Simulation summary

Calculations on zinc on the bismuth site in a sheet of dibismuth tritelluride (12.5% Zn-doped) with PBEsol yield a theoretical widest gap near the Fermi level of 1.025 eV and a theoretical gap between filled and empty levels of 0.000 eV.